## BaCu₂Al in R3̄m, #166
r2SCAN results
DOS within ~0.2 eV of EF: 0.479 states/eV per atom
mean magnitude of the group velocity on the Fermi surface: 6.019 10⁵ m/s

## RbZnAs in P4/nmm, #129, with the lattice vectors of KZnAs
LDA results
DOS within ~0.2 eV of EF: 0.059 states/eV per atom

## TiCu7 in Fm-3m
r2SCAN+rVV10 results
DOS within ~0.2 eV of EF: 0.666 states/eV per atom
electron spin polarization in an energy window around EF: 57.57 %
maximum local spin moment: 0.710 Bohr magnetons

## CuZr2As3 in P-4m2
N12 results
DOS within ~0.2 eV of EF: 0.381 states/eV per atom
shear modulus (VRH average): 56.08 GPa
isotropic Young's modulus in the Voigt–Reuss–Hill (VRH) scheme: 146.4 GPa
elastic constant C11: 196.5 GPa
elastic constant C12: 92.71 GPa
elastic constant C13: 87.70 GPa

## La₃InS in Pm3̄m, #221
HSE06 results
DOS within ~0.2 eV of EF: 0.433 states/eV per atom
shear modulus (VRH average): 30.59 GPa
isotropic Young's modulus in the Voigt–Reuss–Hill (VRH) scheme: 77.57 GPa
elastic constant C11: 138.4 GPa
elastic constant C12: 14.38 GPa
elastic constant C44: 18.24 GPa

## Au₂Ag₂SnSb in R3m, #160
r2SCAN results
DOS within ~0.2 eV of EF: 0.317 states/eV per atom
direction-averaged Drude plasma frequency: 5.736 eV
ab-plane unscreened plasma frequency: 5.658 eV
bare c-axis plasma frequency ωp,c: 5.889 eV
ρ0λ averaged over transport directions: 14.33 10⁻¹⁶ Ω m²
in-plane ρ0 × λ (⊥ c): 14.63 10⁻¹⁶ Ω m²

## HfZr3N4 in Pmmm
LDA results
DOS within ~0.2 eV of EF: 0.309 states/eV per atom

## Sc₂Ni₃Pt in R3̄m, #166
HSE06 results
DOS within ~0.2 eV of EF: 0.484 states/eV per atom
shear modulus (VRH average): 64.88 GPa
isotropic Young's modulus in the Voigt–Reuss–Hill (VRH) scheme: 171.8 GPa
elastic constant C11: 261.5 GPa
elastic constant C12: 117.8 GPa
elastic constant C13: 113.3 GPa

## CsCl-type CoFe, (110) biaxial strain, ε = +2.4%
HSE06 results
DOS within ~0.2 eV of EF: 0.121 states/eV per atom
electron spin polarization in an energy window around EF: 86.90 %
maximum local spin moment: 3.360 Bohr magnetons
strain energy: 15.03 meV atom⁻¹
mean in-plane normal stress in the tension-positive convention: 8.338 GPa
experiment: unstrained CoFe (Pm-3m): ordered moment = 2.9 μB (for Fe)

## TaV₃CN in Cm, #8
LDA results
remark: doubtful: the cells may differ in a second way, such as a distortion that only some of them made, so their differences needn't come from the stated change
DOS within ~0.2 eV of EF: 0.558 states/eV per atom

## Pb₇C₃ in Imm2, #44
PBEsol results
DOS within ~0.2 eV of EF: 0.412 states/eV per atom

## Au₂Al in Cmc2₁, #36
optB86b-vdW results
DOS within ~0.2 eV of EF: 0.269 states/eV per atom

## MoAl₂ in P4/mmm, #123
PBEsol results
DOS within ~0.2 eV of EF: 0.492 states/eV per atom
mean magnitude of the group velocity on the Fermi surface: 4.279 10⁵ m/s
direction-averaged Drude plasma frequency: 3.860 eV
ab-plane unscreened plasma frequency: 3.963 eV
bare c-axis plasma frequency ωp,c: 3.646 eV
ρ0λ averaged over transport directions: 15.44 10⁻¹⁶ Ω m²

## ordered Ta₁.₅Nb₁.₅Pt in R32, #155
LDA (VWN) results
remark: doubtful: the average over energy may be far from the value at the Fermi level itself, and can even change the other way
DOS within ~0.2 eV of EF: 1.193 states/eV per atom

## MnHfH₆ in R3̄m, #166
HSE06 results
DOS within ~0.2 eV of EF: 0.049 states/eV per atom
electron spin polarization in an energy window around EF: -92.51 %
maximum local spin moment: 0.940 Bohr magnetons

## A15 Cr₃Si
PBEsol results
DOS within ~0.2 eV of EF: 0.683 states/eV per atom

## TiNb₂WP₄ in Pmm2, #25
r2SCAN+SOC results
DOS within ~0.2 eV of EF: 0.268 states/eV per atom

## SnGe₅ in Imm2, #44, (010) biaxial strain, ε = +1.5%
vdW-DF3-opt1 results
DOS within ~0.2 eV of EF: 0.057 states/eV per atom

## MgAgCu₂ in P4/mmm, #123
PBEsol+SOC results
DOS within ~0.2 eV of EF: 0.308 states/eV per atom
mean magnitude of the group velocity on the Fermi surface: 10.51 10⁵ m/s

## MoInZn₂ in P4/mmm, #123
HSE12s results
DOS within ~0.2 eV of EF: 0.499 states/eV per atom

## Mo3Ir in Pm-3n, at 2.5 GPa
SCAN results
DOS within ~0.2 eV of EF: 0.963 states/eV per atom

## W3V in P4/mmm
HSE06 results
remark: doubtful
DOS within ~0.2 eV of EF: 0.298 states/eV per atom

## TaVNi₆ in Cmmm, #65
HSE06 results
DOS within ~0.2 eV of EF: 0.322 states/eV per atom

## ordered CdSe₀.₂₅Te₀.₇₅ in R3̄m, #166
TASK results
DOS within ~0.2 eV of EF: 0.211 states/eV per atom

## HfNb₂N in P4/nmm, #129, (001) biaxial strain, ε = +3%
r2SCAN+SOC results
remark: doubtful: the average over energy may be far from the value at the Fermi level itself, and can even change the other way
DOS within ~0.2 eV of EF: 0.624 states/eV per atom

## Ba₂ZnGe in Amm2, #38, with the lattice vectors of Ba₂SnGe
LDA results
DOS within ~0.2 eV of EF: 0.924 states/eV per atom
mean magnitude of the group velocity on the Fermi surface: 2.071 10⁵ m/s

## Li5Cu in P4/mmm
WC results
DOS within ~0.2 eV of EF: 0.430 states/eV per atom

## BaNbAuAs₂ in I4̄m2, #119
r2SCAN results
DOS within ~0.2 eV of EF: 0.839 states/eV per atom
direction-averaged Drude plasma frequency: 2.463 eV
ab-plane unscreened plasma frequency: 2.695 eV
bare c-axis plasma frequency ωp,c: 1.914 eV
ρ0λ averaged over transport directions: 21.24 10⁻¹⁶ Ω m²
in-plane ρ0 × λ (⊥ c): 18.29 10⁻¹⁶ Ω m²

## VNi₆Cd in P4/mmm, #123
HISS results
DOS within ~0.2 eV of EF: 0.355 states/eV per atom

## ZrPd3Si2 in P6/mmm
HSE06 results
DOS within ~0.2 eV of EF: 0.781 states/eV per atom
shear modulus (VRH average): 53.18 GPa
isotropic Young's modulus in the Voigt–Reuss–Hill (VRH) scheme: 144.6 GPa
elastic constant C11: 211.1 GPa
elastic constant C12: 128.1 GPa
elastic constant C13: 146.5 GPa

## dhcp Pd in P63/mmc, +1.6% uniaxial strain along [11-20], other dimensions held
HSE06 results
DOS within ~0.2 eV of EF: 1.196 states/eV per atom
mean magnitude of the group velocity on the Fermi surface: 3.674 10⁵ m/s
strain energy: -8.873 meV atom⁻¹
uniaxial stress (tension positive): -0.572 GPa

## Hf₂GaN in R3̄m, #166
HSE06 results
DOS within ~0.2 eV of EF: 0.288 states/eV per atom
mean magnitude of the group velocity on the Fermi surface: 6.082 10⁵ m/s